YB2, (11-20) film, about 10 Å thick, with Al for the outermost Y; PBEsol; density of states within about 0.2 eV of the Fermi level 0.346 states/eV per atom
TiMoSi2 (100) (Pmn2_1, No. 31), slab thickness = 7.9 Å; PBEsol; density of states within about 0.2 eV of the Fermi level 0.730 states/eV per atom